Task: estimate the rev-vdW-DF2 result for neutral V_Te (site 2 of 4) in WMo3Se4Te4 (Pm) (24-atom supercell, elemental reference states).
Answer: defect formation enthalpy ΔHf 2.8 eV

Task: estimate the PET-OMat-S+D3(BJ) (machine-learned potential) result for neutral V_Se (site 1 of 8) in InGa7Se8 (P3m1) (48-atom supercell, elemental reference states).
Answer: defect formation enthalpy ΔHf 2.8 eV

Task: estimate the MACE-MPA-0 (machine-learned potential) result for neutral V_As (5-fold site) in tantalum diarsenide (TaAs2) (C2/m) (in-plane strain: -0.8% biaxial, plane: (010), cell size: 36 atoms, μ_As at the As-rich limit).
Answer: defect formation enthalpy ΔHf 2.5 eV

Q: What does r²SCAN+rVV10 give for a neutral Si vacancy (site 1 of 9) in GeSi9 (R3m) (30-atom cell, Ge-rich) (remark: doubtful: it includes the strain energy of another functional's geometry)?
A: The defect formation enthalpy ΔHf is 4.2 eV.

Task: estimate the WC result for neutral V_S (site 4 of 6) in CdZn2S3 (P3m1) (36-atom supercell, elemental reference states) (remark: doubtful: it includes the strain energy of another functional's geometry).
Answer: defect formation enthalpy ΔHf 2.6 eV

Q: What does GGA-PBEsol give for a neutral P-on-Al antisite (next to 4 As) in Al3InPAs3 (Amm2) (32-atom cell, from the pure elements)?
A: The defect formation enthalpy ΔHf is 2.5 eV.

Task: estimate the GGA-PBEsol result for a neutral C vacancy (site 4 of 5) in SnSi4C5 (Cm) (30-atom cell, from the pure elements).
Answer: defect formation enthalpy ΔHf 4.3 eV

Q: What does GGA-PBE give for neutral V_O (next to 3 Mn) in Zn2Mn3O8 (P63mc) (26-atom supercell, elemental reference states)?
A: The defect formation enthalpy ΔHf is 3.3 eV.

Q: What does GGA-PBEsol give for neutral Ni_Y in half-Heusler YNiBi (24-atom supercell, elemental reference states)?
A: The defect formation enthalpy ΔHf is 4.3 eV.

Task: estimate the PET-OMAD-S (machine-learned potential) result for neutral V_Sn in TaSi3C3Sn (Pmm2) (32-atom supercell, elemental reference states).
Answer: defect formation enthalpy ΔHf 2.9 eV

Q: What does PET-OMat-S (machine-learned potential) give for neutral Li_i in WMoSe4 (P-6m2) (24-atom supercell, elemental reference states) (remark: doubtful: it includes the strain energy of another functional's geometry)?
A: The defect formation enthalpy ΔHf is -0.6 eV.

Q: What does GGA-PBE give for neutral V_Cd in cadmium(II) oxide (CdO) (Fm-3m) (32-atom host supercell, O-rich regime)?
A: The defect formation enthalpy ΔHf is 1.7 eV.

Task: estimate the GGA-PBEsol result for a neutral N vacancy in Ti4C3N (R-3m) (32-atom cell, from the pure elements).
Answer: defect formation enthalpy ΔHf 3.0 eV

Q: What does PBE+D3(BJ) give for a neutral H interstitial in Sb4S3Te3 (Cm) (30-atom cell, from the pure elements)?
A: The defect formation enthalpy ΔHf is 1.2 eV.

Q: What does PBE+D3 give for a neutral Ca interstitial in rock-salt CaTe (Fm-3m) (32-atom cell, Te-rich) (remark: doubtful: it includes the strain energy of another functional's geometry)?
A: The defect formation enthalpy ΔHf is 7.0 eV.

Task: estimate the PET-OMat-S (machine-learned potential) result for a neutral P interstitial in InGa3Al2P6 (P1) (24-atom cell, from the pure elements).
Answer: defect formation enthalpy ΔHf 3.1 eV

Q: What does MACE-MPA-0 (machine-learned potential) give for neutral V_Pd in cesium tetrachloropalladate(II) (Cs2PdCl4) (P4/mmm) (28-atom supercell, elemental reference states)?
A: The defect formation enthalpy ΔHf is 2.5 eV.

Task: estimate the GGA-PBEsol result for a neutral O vacancy (next to 1 Al and 1 Si) in sillimanite (Al2SiO5) (Pnma) (32-atom cell, from the pure elements).
Answer: defect formation enthalpy ΔHf 5.6 eV

Task: estimate the SevenNet-0 (machine-learned potential) result for neutral O_i in Sc2TiSiO7 (Cm) (33-atom supercell, elemental reference states).
Answer: defect formation enthalpy ΔHf 1.1 eV

Q: What does r²SCAN give for neutral V_S (site 3 of 3) in Cd2Zn2S3Se (Pm) (32-atom supercell, elemental reference states)?
A: The defect formation enthalpy ΔHf is 2.4 eV.

Task: estimate the PBE+D3(BJ) result for neutral In_i in Cd2In3GaO8 (R-3m) (28-atom supercell, elemental reference states) (remark: doubtful: it includes the strain energy of another functional's geometry).
Answer: defect formation enthalpy ΔHf 3.4 eV

Task: estimate the GGA-PBE result for neutral Mo_i in Mo3Fe3N (Fd-3m) (28-atom supercell, elemental reference states) (remark: not the ground state).
Answer: defect formation enthalpy ΔHf 5.2 eV

Task: estimate the DFT-LDA result for neutral Fe_Ni (next to 4 Ni and 8 Pt) in FePt4Ni3 (P-4m2) (32-atom supercell, elemental reference states).
Answer: defect formation enthalpy ΔHf -0.2 eV

Task: estimate the BLYP result for neutral Al_i in γ-lithium metaaluminate (32-atom supercell, elemental reference states) (remark: doubtful: it includes the strain energy of another functional's geometry).
Answer: defect formation enthalpy ΔHf 5.4 eV